When Bi on Ti's site in anatase TiO2 (I41/amd) (charge +1) is calculated with DFT (r2SCAN) (remark: such values missed their lab check, which had only other elements), the initial-state Ti 2p binding-energy shift from the perfect crystal (mean over 4 atoms 3.2 Å from the defect's centre) is 0.02 eV, the initial-state Ti 2p binding-energy shift from the perfect crystal (mean over 4 atoms 3.9 Å from the defect's centre) is 0.04 eV and the initial-state Ti 2p binding-energy shift from the perfect crystal (one atom 4.9 Å from the defect's centre) is 0.08 eV.